Computed values

Within PBEsol with a finer k-mesh on r²SCAN+rVV10 geometries, a short-circuited metal-insulator-metal stack (metal: Ir(111), insulator: wurtzite Al₀.₆₇Sc₀.₃₃N(0001)) (8 cation planes thick, ordered alloy with zigzag chains of the rarer cation, fcc Ir strained to fit the film, abrupt single-domain model, polarized from bottom to top, with one N moved from the film's outermost layer into the electrode at the top interface, one per 55 Å², neutral cell) (remark: not checked against measurements) is found to have a film-to-electrode N transfer energy ΔE of 2.95 eV.